RPBE//r²SCAN+rVV10 run on clean GaN(10-10), reaction In (adatom) + Ga (top layer) → In (top layer) + Ga (adatom) (incorporation of an adatom), 1.32 nm² cell (remark: not checked against measurements; includes a rearrangement of the surface) finished: incorporation energy, with negative values meaning that incorporation is favored = 0.91 eV